First-principles data

With r2SCAN+rVV10, we obtain for the reaction O-SiMe2(NMe2)* + H → O-SiMe(NMe2)* + CH4 (ligand's removal by a hydrogen atom; following O-H* + SiMe2(NMe2)2 → O-SiMe2(NMe2)* + HNMe2; the grafted Si is bonded to one O of the surface) on hydroxylated α-cristobalite SiO2(101) with 4.9 single silanols per nm² (1.63 nm² cell) (remark: not checked against measurements) an adsorption energy before reaction (negative if bound) of -0.05 eV, a reaction energy (from the separated reactants to the separated products) of -0.65 eV, a reaction energy (from the separated reactants to the adsorbed products, before desorption) of -0.84 eV and a desorption energy of the gaseous product of 0.18 eV.

With rev-vdW-DF2//r2SCAN+rVV10, we obtain for the etch step (*Si)2(*SiI)SiI + I2(g) → (*Si)(*SiI)SiI2 + *SiI (I2 breaking the Si-Si back bond) on Si(100)-(2×1), with one I on each dimer atom (1.18 nm² cell) (remark: not checked against measurements; includes the strain of a crowded layer) an adsorption energy before reaction (negative if bound) of -0.35 eV.